DFT results

| Compound | Space group | Method | Small-sphere absorption in water over the 400–700 nm range [μm²/μm³] | Small-sphere absorption in water over the 700–1350 nm range [μm²/μm³] |
|---|---|---|---|---|
| orthorhombic BaLaAg2 | Pmn2_1 | r2SCAN | 28 | 7.4 |